Simulation summary

DFT-r2SCAN predicts that cubic SrYAl4 (F-43m) has a theoretical energy gap of 0.00 eV. DFT-r2SCAN predicts that Pd2AgAu3 (P4/mmm) has a mean atoms-in-molecules (AIM) charge on Pd of 0.07 e, a mean atoms-in-molecules (AIM) charge on Ag of 0.23 e and a mean atoms-in-molecules (AIM) charge on Au of -0.12 e. DFT-r2SCAN predicts that LiScGe (P-62m) has a Sc 3d PDOS at EF (states/eV/Sc atom) of 0.15, a Ge 4s PDOS at EF (states/eV/Ge atom) of 0.001 and a Ge 4p PDOS at EF (states/eV/Ge atom) of 0.065. DFT-r2SCAN predicts that orthorhombic Ca3In2P4 (Pnnm) has a stiffness coefficient c11 of 71.1 GPa, a stiffness coefficient c12 of 28.2 GPa, a stiffness coefficient c13 of 36.2 GPa, a stiffness coefficient c22 of 113 GPa, a stiffness coefficient c23 of 37.9 GPa and a stiffness coefficient c33 of 126 GPa. DFT-r2SCAN predicts that tetragonal Mg5Ag2In (I4/mcm) has a volume-normalised absorption cross-section of a small spherical particle in water over 400–700 nm of 6.8 μm²/μm³ and a volume-normalised absorption cross-section of a small spherical particle in water over 700–1350 nm of 1.6 μm²/μm³. DFT-r2SCAN gives La2Fe2Al (Cmmm) a distance between nearest iron atoms of 2.39 Å, a minimum iron–aluminum bond distance d_min of 2.72 Å and a minimum lanthanum–iron bond distance d_min of 3.05 Å. DFT-r2SCAN gives rhombohedral CeLu3Ru3 (R3m) a D(EF) of 0.45 per eV per atom. DFT-r2SCAN gives rhombohedral ScTaC2 (R-3m) a Vzz(Sc) of 0.39 ×10²¹ V/m², a Sc quadrupolar asymmetry parameter ηQ of 0.00, a Sc quadrupolar coupling magnitude of 2.05 MHz, a Sc NQR frequency ν_NQR (highest line) of 0.440 MHz, a Vzz(Ta) of -7.07 ×10²¹ V/m² and a Ta quadrupolar asymmetry parameter ηQ of 0.00. DFT-HSE06 predicts that rhombohedral Hf2Al4C5 (R-3m) has a theoretical energy gap of 0.00 eV. DFT-r2SCAN gives cubic Y4InGa12 (Im-3m) a spectral position of the reflectivity minimum of 720 nm and a reflectance at the dip of 68 %. DFT-r2SCAN gives orthorhombic RbSr2NbO5 (Immm) a minimum niobium–oxygen bond distance d_min of 2.00 Å, a minimum strontium–oxygen bond distance d_min of 2.47 Å and a minimum rubidium–oxygen bond distance d_min of 3.08 Å. DFT-r2SCAN predicts that orthorhombic CrCoGe (Pnma) has a minimum cobalt–germanium bond distance d_min of 2.32 Å and a minimum chromium–germanium bond distance d_min of 2.60 Å. DFT-r2SCAN gives tetragonal Mg4ZrAu5 (P4/mmm) an interband contribution to ε2 at 0.5 eV of 118, an interband contribution to ε2 at 0.75 eV of 55, an interband contribution to ε2 at 1 eV of 33, an interband contribution to ε2 at 1.25 eV of 25, an interband contribution to ε2 at 1.5 eV of 25 and an interband contribution to ε2 at 2 eV of 15. DFT-r2SCAN predicts that V2RhIr5 (Amm2) has a density of states at the Fermi level with spin-orbit coupling of 0.39 per eV per atom and a binding energy per atom relative to free atoms (SOC included) of 6.34 eV/atom. r2SCAN with spin–orbit coupling predicts that orthorhombic Li2PHSe4 (Pmn2_1) has a spin splitting of the valence band of 0.00 meV, a valence-band spin-splitting coefficient α of 0.11 eV Å and a spin splitting of the conduction band of 0.00 meV. DFT-r2SCAN gives trigonal Lu2Rh3Cd (P-3m1) a formation enthalpy of -0.82 eV/atom. DFT-r2SCAN gives trigonal MnNiSb2 (P-3m1) a D(EF) of 0.57 per eV per atom. DFT-r2SCAN gives RaYbF5 (C2/c) an Yb-projected spin moment magnitude from a calculation with spin-orbit coupling of 0.89 Bohr magnetons and a total ms (with SOC) of 0.92 μB per formula unit. r2SCAN+rVV10 gives trigonal BiPtTe (P3m1) a Bi 6s PDOS at EF (states/eV/Bi atom) of 0.025, a Bi 6p PDOS at EF (states/eV/Bi atom) of 0.42, a Pt 5d PDOS at EF (states/eV/Pt atom) of 0.19, a Te 5s PDOS at EF (states/eV/Te atom) of 0.015 and a Te 5p PDOS at EF (states/eV/Te atom) of 0.65. DFT-r2SCAN predicts that LaScMgZn (P4mm) has a bare Drude plasma energy of 2.78 eV, a lowest principal unscreened plasma frequency of 2.62 eV, a lowest bulk plasmon energy of 11.58 eV, a plasmonic quality factor −ε1/ε2 at 633 nm of 0.43, an opaque-surface solar absorptance α_sol of 37 % and a daylight transmittance of a 10 nm film of 27 %. DFT-r2SCAN predicts that tetragonal Sr2IrN2 (I4/mmm) has a real part of the dielectric function at 633 nm of 7.5 and an imaginary part of the relative permittivity at 633 nm of 3.1. r2SCAN+rVV10 predicts that MgCuSn2As4 (I-4) has a rigidity modulus of 18.1 GPa, a Young's modulus of 49.6 GPa, a Poisson's ratio of 0.37, a crystallographic density Dx of 5.10 g/cm3, a bulk modulus under hydrostatic loading of 61.5 GPa and an AU of 0.78. DFT-r2SCAN predicts that monoclinic La3Pd3Ga (C2/m) has a bulk resistivity times mean free path along the axis where the product is largest of 29.7 ×10⁻¹⁶ Ω m². DFT-r2SCAN gives Hf2MnSi2 (P4/mbm) (remark: metallic, and in good metals electrons carry most of the heat) a ratio of bulk to shear moduli (K/G) of 1.40, a longitudinal sound velocity of 5.39 km/s, a speed of sound (transverse waves) of 3.26 km/s, an average elastic wave velocity vm of 3.60 km/s, a Debye temperature of 423 K and a minimum lattice thermal conductivity of 1.0 W/m·K.